{"compound": "NaAgAlBS4", "space_group": "C2", "method": "HSE06 hybrid DFT", "remark": "doubtful: it includes the strain energy of another functional's geometry", "formation energy referenced to the I-4 phases of Ag2AlBS4 and Na2AlBS4 [meV/atom]": 25.88}